Simulation summary

Task: estimate the r2SCAN meta-GGA result for Sc2RhPd (space group Fm-3m).
Answer: volume-normalised absorption cross-section of a small spherical particle in water over 400–700 nm 25 μm²/μm³ and volume-normalised absorption cross-section of a small spherical particle in water over 700–1350 nm 7.3 μm²/μm³

Task: estimate the HSE06 hybrid DFT result for monoclinic AgZnSb (space group C2/m).
Answer: calculated band gap 0.0 eV

Q: What does r2SCAN+rVV10 give for monoclinic LiSO3F (lithium fluorosulfate) (space group C2/m)?
A: The valence-band density-of-states effective mass is 8.2 m_0, the effective density of states at the valence band edge at 300 K is 5.9e+20 cm^-3 and the VB1–VB2 splitting is 0.05 eV.

Task: estimate the r2SCAN+rVV10 result for orthorhombic Ba2AgHfSe5 (space group Cmc2_1).
Answer: heat of formation -1.6 eV atom⁻¹

Q: What does HSE06 hybrid DFT give for HfTa3N6 (space group P21/m)?
A: The calculated energy gap including spin-orbit interaction is 0.00 eV.

Q: What does r2SCAN+U give for monoclinic Ba7Ca2Mn3Cr2O20 (space group C2/m)?
A: The electron effective mass m* is 12.00 m_0.

Q: What does r2SCAN meta-GGA give for TlRa2SbO6 (space group Fm-3m)?
A: The imaginary part of the dielectric constant due to interband transitions at 0.5 eV is 1.5, the imaginary part of the dielectric constant due to interband transitions at 0.75 eV is 2.1, the imaginary part of the dielectric constant due to interband transitions at 1 eV is 1.8, the imaginary part of the dielectric constant due to interband transitions at 1.25 eV is 1.6, the imaginary part of the dielectric constant due to interband transitions at 1.5 eV is 1.5 and the imaginary part of the dielectric constant due to interband transitions at 2 eV is 1.3.

Task: estimate the r2SCAN meta-GGA result for triclinic SrAu6Al3 (space group P1).
Answer: volume-normalised absorption cross-section of a small spherical particle in water over 400–700 nm 18 μm²/μm³ and volume-normalised absorption cross-section of a small spherical particle in water over 700–1350 nm 3.8 μm²/μm³

Task: estimate the r2SCAN meta-GGA result for cubic LaMgAuGa (space group F-43m).
Answer: C11 94.1 GPa, C12 55.8 GPa and C44 18.4 GPa

Q: What does r2SCAN meta-GGA give for In2GeS4 (space group Pnma)?
A: The b-axis electron effective mass is 0.22 m_0, the effective mass of electrons along the crystallographic a axis is 0.30 m_0 and the electron effective mass along [001] is 0.46 m_0.

Task: estimate the r2SCAN meta-GGA result for rhombohedral Cs4CdF6 (space group R-3c).
Answer: Cs 5p electron count per atom (filled states) 5.9, Cs 5p-band center vs. VBM (occupied states) -5.34 eV, Cd 4d electron count per atom (filled states) 10, Cd 4d-band center vs. VBM (occupied states) -4.75 eV, F 2p electron count per atom (filled states) 5.8 and F 2p-band center vs. VBM (occupied states) -0.91 eV

Q: What does r2SCAN meta-GGA give for tetragonal Pd4Au4Zn (space group I4/mmm)?
A: The imaginary part of the dielectric constant due to interband transitions at 3 eV is 11 and the imaginary part of the dielectric constant due to interband transitions at 5 eV is 5.2.

Q: What does r2SCAN meta-GGA give for triclinic V2W4Mo (space group P1)?
A: The compression modulus is 278 GPa.

Task: estimate the HSE06 hybrid DFT result for Nd2ONCl (space group P3m1) (remark: 4f levels left out).
Answer: calculated band gap 3.5 eV

Q: What does r2SCAN+rVV10 give for C8H11FeO5 (space group P21/m)?
A: The cell volume per atom is 9 Å3/atom.

Task: estimate the r2SCAN meta-GGA result for PtCu2Au2 (space group Cmmm).
Answer: heat of formation -0.1 eV atom⁻¹